DFT results

According to r2SCAN meta-GGA, β-YbBO₃ has an EFG tensor eigenvalue Vzz for B of 2.72 ×10²¹ V/m², an electric field gradient asymmetry η at the boron nucleus of 0.00, an absolute value of the nuclear quadrupole coupling constant of boron of 2.67 MHz, a highest zero-field quadrupole resonance frequency of the B nuclei of 1.34 MHz, an EFG tensor eigenvalue Vzz for O of -5.33 ×10²¹ V/m² and an electric field gradient asymmetry η at the oxygen nucleus of 0.97.